Compound	Space group	Theory	Result
wurtzite MgSe	P63mc	r2SCAN	donor level depth E_C − E_D (hydrogenic model) 73.8 meV; a_B* of a hydrogen-like donor 14.6 Å; static dielectric constant for point-charge screening 6.7
orthorhombic Zn2AlAsSe2	C222	r2SCAN	donor level depth E_C − E_D (hydrogenic model) 19.9 meV; a_B* of a hydrogen-like donor 36.0 Å; static dielectric constant for point-charge screening 10.0
PbO	P213	r2SCAN	donor level depth E_C − E_D (hydrogenic model) 71.2 meV; a_B* of a hydrogen-like donor 7.6 Å; static dielectric constant for point-charge screening 13.3
cubic KBaZrNbO6	F-43m	r2SCAN	donor level depth E_C − E_D (hydrogenic model) 0.9 meV; a_B* of a hydrogen-like donor 56.1 Å; static dielectric constant for point-charge screening 135.9
tetragonal ordered Mg0.2Hg0.8S	I-4	r2SCAN+rVV10	donor level depth E_C − E_D (hydrogenic model) 4.0 meV; a_B* of a hydrogen-like donor 105.6 Å; static dielectric constant for point-charge screening 17.0
tetragonal MgCdSn2P4	I-4	r2SCAN+rVV10	donor level depth E_C − E_D (hydrogenic model) 12.7 meV; a_B* of a hydrogen-like donor 48.2 Å; static dielectric constant for point-charge screening 11.7
rhombohedral MgIn10Se10S6	R3m	r2SCAN	donor level depth E_C − E_D (hydrogenic model) 6.9 meV; a_B* of a hydrogen-like donor 73.3 Å; static dielectric constant for point-charge screening 14.3
orthorhombic HgZn2GaAsSe3	Pmm2	r2SCAN+rVV10	donor level depth E_C − E_D (hydrogenic model) 5.3 meV; a_B* of a hydrogen-like donor 100.8 Å; static dielectric constant for point-charge screening 13.6
tetragonal MgBeSi2P4	I-4	r2SCAN	donor level depth E_C − E_D (hydrogenic model) 54.1 meV; a_B* of a hydrogen-like donor 13.0 Å; static dielectric constant for point-charge screening 10.2
tetragonal MgZnHfS4	P4122	r2SCAN+rVV10	donor level depth E_C − E_D (hydrogenic model) 23.1 meV; a_B* of a hydrogen-like donor 19.7 Å; static dielectric constant for point-charge screening 15.8
MgHgSi2P4	I-4	r2SCAN+rVV10	donor level depth E_C − E_D (hydrogenic model) 30.2 meV; a_B* of a hydrogen-like donor 18.8 Å; static dielectric constant for point-charge screening 12.6
orthorhombic CdZnBeSe3	C2221	r2SCAN+rVV10	donor level depth E_C − E_D (hydrogenic model) 27.2 meV; a_B* of a hydrogen-like donor 28.3 Å; static dielectric constant for point-charge screening 9.4
rhombohedral YBi3S6	R-3m	r2SCAN+rVV10	donor level depth E_C − E_D (hydrogenic model) 11.8 meV; static dielectric constant for point-charge screening 26.7
cubic NaTbS2	Fd-3m	r2SCAN	donor level depth E_C − E_D (hydrogenic model) 51.45 meV; a_B* of a hydrogen-like donor 10.7 Å; static dielectric constant for point-charge screening 13.2
orthorhombic LuAcSe3	Pnma	r2SCAN+rVV10	donor level depth E_C − E_D (hydrogenic model) 50.2 meV; a_B* of a hydrogen-like donor 8.2 Å; static dielectric constant for point-charge screening 17.7
tetragonal HgZn4BeTe6	P-421m	r2SCAN+rVV10	donor level depth E_C − E_D (hydrogenic model) 17.1 meV; a_B* of a hydrogen-like donor 36.5 Å; static dielectric constant for point-charge screening 11.5
orthorhombic Zn2InGa2As3Te2	Imm2	r2SCAN+rVV10	donor level depth E_C − E_D (hydrogenic model) 5.1 meV; a_B* of a hydrogen-like donor 108.9 Å; static dielectric constant for point-charge screening 12.9
orthorhombic LuCuSe2	Pnma	r2SCAN	donor level depth E_C − E_D (hydrogenic model) 52.5 meV; a_B* of a hydrogen-like donor 9.0 Å; static dielectric constant for point-charge screening 15.2
Sr3Ga3Ge2SbO14	P321	r2SCAN	donor level depth E_C − E_D (hydrogenic model) 57.2 meV; a_B* of a hydrogen-like donor 10.8 Å; static dielectric constant for point-charge screening 12.0
orthorhombic La2LuGa4AlO12	Ibca	r2SCAN	donor level depth E_C − E_D (hydrogenic model) 31.8 meV; a_B* of a hydrogen-like donor 15.4 Å; static dielectric constant for point-charge screening 14.6
trigonal Ba3Pb6Te2Se7	P-31m	r2SCAN+rVV10	donor level depth E_C − E_D (hydrogenic model) 1.2 meV; a_B* of a hydrogen-like donor 104.6 Å; static dielectric constant for point-charge screening 62.3
monoclinic Ba3Al2As4	C2/c	r2SCAN+rVV10	donor level depth E_C − E_D (hydrogenic model) 74.6 meV; a_B* of a hydrogen-like donor 5.8 Å; static dielectric constant for point-charge screening 17.0
Ca12Si3O16(OH)4	P-4	PBEsol	donor level depth E_C − E_D (hydrogenic model) 35.61 meV; a_B* of a hydrogen-like donor 11.8 Å; static dielectric constant for point-charge screening 17.3
tetragonal HgBe3Se4	I-42m	r2SCAN+rVV10	donor level depth E_C − E_D (hydrogenic model) 37.0 meV; a_B* of a hydrogen-like donor 18.8 Å; static dielectric constant for point-charge screening 10.2
TiSn6O8	I-4	r2SCAN+rVV10	donor level depth E_C − E_D (hydrogenic model) 46.9 meV; a_B* of a hydrogen-like donor 10.5 Å; static dielectric constant for point-charge screening 14.8
Zn2Sc3In5Sn2O18	P3	r2SCAN	donor level depth E_C − E_D (hydrogenic model) 22.8 meV; a_B* of a hydrogen-like donor 21.1 Å; static dielectric constant for point-charge screening 14.9
rhombohedral ScGaO3	R3c	r2SCAN	donor level depth E_C − E_D (hydrogenic model) 31.59 meV; a_B* of a hydrogen-like donor 13.3 Å; static dielectric constant for point-charge screening 16.9